* cubic Sc1 Zr3 (space group Pm$\bar{3}$m), +3.38% shear strain between [110] and [001]: r²SCAN DOS at the Fermi level 1.536 states/eV per atom, strain energy E$_s$ 3.178 meV/atom, shear stress 1.501 GPa
* cubic Ir1 Ni1 Si1 Zn1 (space group F$\bar{4}$3m), at 6 GPa: SCAN DOS at the Fermi level 0.473 states/eV per atom, mean carrier speed at the Fermi energy 6.555 10⁵ m/s
* trigonal Ga2 Ge2 Te5 (space group P$\bar{3}$m1), at 2 GPa: LDA (VWN) DOS at the Fermi level 0.392 states/eV per atom
* monoclinic Al4 Ir3 (space group C2/m), on the lattice of Ni3Al4: PBE+rVV10L (remark: doubtful: a control may not isolate what it is meant to, or may not be quite as described) DOS at the Fermi level 0.389 states/eV per atom
* FeB-type hafnium monosilicide: GGA-PBEsol DOS at the Fermi level 0.198 states/eV per atom
* orthorhombic Ge2 Ni1 Pt1 (space group Pmn2$_1$), +3% uniaxial strain along [001]: GGA-PBE DOS at the Fermi level 0.379 states/eV per atom, strain energy E$_s$ 4.424 meV/atom, stress along the uniaxial loading direction (positive for tension) 3.055 GPa
* rhombohedral Cu1 O6 Sn2 Zn1 (space group R3), at 8 GPa: GGA-PBEsol DOS at the Fermi level 0.451 states/eV per atom, spin polarisation in the vicinity of the Fermi level -100 %, largest atomic spin magnetic moment 0.612 Bohr magnetons
* monoclinic Cd4 Pt3 (space group C2/m), -1.5% biaxial strain in the (001) plane, other dimensions held: GGA-PBE DOS at the Fermi level 0.409 states/eV per atom, strain energy E$_s$ 4.846 meV/atom, average in-plane stress (tensile positive) -2.651 GPa
* tetragonal Ca1 Cd1 O2 (space group P4/mmm): WC DOS at the Fermi level 0.101 states/eV per atom
* trigonal B1 In2 O1 Zr4 (space group P$\bar{3}$m1), at 8 GPa: GGA-PBEsol DOS at the Fermi level 0.467 states/eV per atom
* trigonal iridium(IV) sulfide (space group P$\bar{3}$m1): LDA DOS at the Fermi level 0.450 states/eV per atom, mean carrier speed at the Fermi energy 4.896 10⁵ m/s
* tetragonal Ba1 O2 S1 Sn1 (space group P4/mmm), at 5 GPa: GGA-PBEsol DOS at the Fermi level 0.089 states/eV per atom
* tetragonal Ge2 Pd1 Pt1 (space group P4mm): LDA DOS at the Fermi level 0.161 states/eV per atom, mean carrier speed at the Fermi energy 9.420 10⁵ m/s
* HfTiSi2 (space group Pmc21): GGA-PBE (remark: doubtful) DOS at the Fermi level 0.250 states/eV per atom
* SnPb3 (space group P3m1): GGA-PBE (remark: doubtful) DOS at the Fermi level 0.224 states/eV per atom
* rock-salt vanadium mononitride (space group Fm$\bar{3}$m): WC DOS at the Fermi level 0.922 states/eV per atom, mean carrier speed at the Fermi energy 4.264 10⁵ m/s
* WSiC2 (space group P3m1), -1.2% biaxial strain in the (0001) plane: r²SCAN DOS at the Fermi level 0.272 states/eV per atom, mean carrier speed at the Fermi energy 4.688 10⁵ m/s
* trigonal Re1 S2 Te2 W1 (space group P3m1): r2SCAN+rVV10 DOS at the Fermi level 0.602 states/eV per atom
* L12 Pt$_3$In (space group Pm$\bar{3}$m): r²SCAN DOS at the Fermi level 0.755 states/eV per atom, mean carrier speed at the Fermi energy 4.110 10⁵ m/s
* tetragonal titanium(IV) sulfide (space group P4$_2$/nmc), at 4 GPa: GGA-PBEsol DOS at the Fermi level 0.037 states/eV per atom
* rhombohedral As3 P1 Pb6 (space group R$\bar{3}$m), +0.5% biaxial strain in the (0001) plane: GGA-PBEsol (remark: doubtful: the k-mesh, or the interpolation on it, may be too coarse) DOS at the Fermi level 0.152 states/eV per atom
* Si4Ge3C (space group P-43m), -1.5% uniaxial strain along [111]: AM05 DOS at the Fermi level 0.050 states/eV per atom, strain energy E$_s$ 2.459 meV/atom, stress along the uniaxial loading direction (positive for tension) -2.888 GPa
* NaEuTl2 (space group P4/mmm): GGA-PBEsol DOS at the Fermi level 0.821 states/eV per atom, largest atomic spin magnetic moment 6.800 Bohr magnetons
* rhombohedral Ge3 Ni4 Si1 (space group R3): AM05 DOS at the Fermi level 0.318 states/eV per atom